Calculated properties

| Formula | Symmetry | Case | Theory | Result |
|---|---|---|---|---|
| Zn2ZrO4 | Pc | - | r2SCAN+rVV10 | ρ_calc 5.92 g/cm^3; decomposition energy ΔEd (compound minus competing phases) 30 meV per atom; atomization energy per atom 5.51 eV per atom |
| Pd3Si | I-4 | - | r2SCAN meta-GGA | bulk modulus 187 GPa |
| LiMn2 | I4/mmm | - | r2SCAN meta-GGA | average volume per atom 15.1 Å³ per atom |
| Nb8Mn12Be3Al | P2/m | (1 1 0) facet | r2SCAN meta-GGA | surface energy γ 2.41 J m⁻² |
| rock-salt lanthanum monoxide | Fm-3m | ISPIN = 1 | r2SCAN meta-GGA | average volume per atom 17.1 Å³ per atom |
| Co2Al2S5 | R3m | - | r2SCAN+rVV10 | maximum magnetic moment on an individual atom 2.34 μB; Js 0.00 T; absolute spin polarisation at the Fermi level 0.00 % |
| La4Fe6O15 | Cm | (010) surface | r2SCAN meta-GGA | surface energy γ 1.13 J m⁻² |
| CeReRuB6 | Imm2 | - | r2SCAN meta-GGA | bulk modulus 264 GPa |